DFT results

cubic Si2Sr, (001)-oriented surface, slab thickness = 6.6 Å by PBE -> electron work function 3.4 eV
monoclinic AuNi2 [C2/m, No. 12], (100)-oriented surface, slab thickness = 19.6 Å by PBEsol -> electron work function 5.2 eV
Al3Ag, (111) film, about 9 Å thick, with Sn for the outermost Ag by PBE -> electron work function 4.2 eV
monoclinic ordered Ta0.5Nb0.5P [Pc, No. 7], (010)-oriented surface, slab thickness = 9.4 Å by PBEsol -> electron work function 4.0 eV
orthorhombic Cu3Ni2 [Immm, No. 71], (001)-oriented surface, slab thickness = 18.6 Å by PBEsol -> electron work function 4.8 eV
N3NbTa2, slab model of the (10-10) surface, roughly 14 angstroms thick, using the ordered phase's crystallographic axes, outermost nitrogen atoms replaced by phosphorus by PBEsol -> electron work function 4.9 eV
FeB-type NiY, (001)-oriented surface, slab thickness = 8.1 Å by r2SCAN -> electron work function 3.1 eV
Cu2Sb-type MnAlGe [P4/nmm], (001) surface, 17.5 Å film by PBE -> electron work function 4.6 eV
HfNbS4 [P2/m], sheet, 1 layer by RPBE -> electron work function 5.4 eV
TaIrSi2 [Pmn21], (010) surface, 11.2 Å film by revPBE -> electron work function 4.0 eV
trigonal IrNiPd2Si2 [P3m1, No. 156], (11-20)-oriented surface, slab thickness = 4.0 Å by r2SCAN -> electron work function 4.8 eV
rhombohedral C2MoTi [R-3m, No. 166], (10-10)-oriented surface, slab thickness = 3.5 Å by PBE -> electron work function 3.9 eV
HgPb2Sn [Cm], (010) surface, 6.8 Å film by r2SCAN -> electron work function 3.8 eV
WC-type NTa, (11-20)-oriented surface, slab thickness = 8.9 Å by PBE -> electron work function 4.4 eV [measured: NTa (phase not stated): work function = 4.3 eV (film, approximate, gate metal)]
tetragonal Pb2Pd [I4/mcm, No. 140], (101)-oriented surface, slab thickness = 11.1 Å by LDA -> electron work function 4.1 eV
rhombohedral C3HfNb2Ta [R3m, No. 160], (11-20)-oriented surface, slab thickness = 7.9 Å by PBE -> electron work function 3.5 eV
HfSn3Te4S4, sheet by r²SCAN+rVV10 (remark: doubtful) -> electron work function 5.5 eV
C, sheet, under +3.2% of biaxial strain in its plane by PBE (remark: doubtful) -> electron work function 4.7 eV
orthorhombic GaIn2Te3 [Immm, No. 71], (100)-oriented surface, slab thickness = 6.5 Å by LDA -> electron work function 4.7 eV
CdPtY, slab model of the (110) surface, approximately 8 Å thick, with Mg on the outermost Cd sites by optB88-vdW -> electron work function 3.3 eV
TiTaRu2 [P4/mmm], (110) surface, 4.3 Å film by r2SCAN -> electron work function 4.4 eV
orthorhombic C4CoSc3 [Immm, No. 71], (100)-oriented surface, slab thickness = 6.8 Å by LDA -> electron work function 3.7 eV
inverse Heusler Mn2RuSi, (110)-oriented surface, slab thickness = 4.0 Å by PBEsol -> electron work function 4.7 eV
orthorhombic HfNTi [Pmn2_1, No. 31], (100)-oriented surface, slab thickness = 6.3 Å by BLYP -> electron work function 2.4 eV
hexagonal Ag3Pd [P-6m2, No. 187], (11-20)-oriented surface, slab thickness = 7.0 Å by PBEsol -> electron work function 4.5 eV
WTaO4 [P-421m], (100) surface, 9.9 Å film by PBE -> electron work function 4.9 eV
cubic Ni2Si [Fm-3m, No. 225], (110)-oriented surface, slab thickness = 13.2 Å by r2SCAN -> electron work function 4.9 eV [measured: Ni2Si (Pnma): work function = 4.94 eV]
CaF2-type CoSi2, (111)-oriented surface, slab thickness = 9.2 Å by PBEsol -> electron work function 5.2 eV [measured: CoSi2 (Fm-3m): work function = 4.4 eV]
trigonal Bi2NiPd [P-3m1, No. 164], (11-20)-oriented surface, slab thickness = 6.4 Å by PBE -> electron work function 4.4 eV
Tl [P63/mmc], (0001) surface, 11.1 Å film by r2SCAN -> electron work function 3.5 eV [measured: Tl (hcp, P63/mmc): work function = 3.7 eV]
trigonal C5Ge [P3m1, No. 156], (11-20)-oriented surface, slab thickness = 6.9 Å by SCAN -> electron work function 5.2 eV
TaMo [Pm-3m], (110) surface, 4.5 Å film by PBE -> electron work function 4.6 eV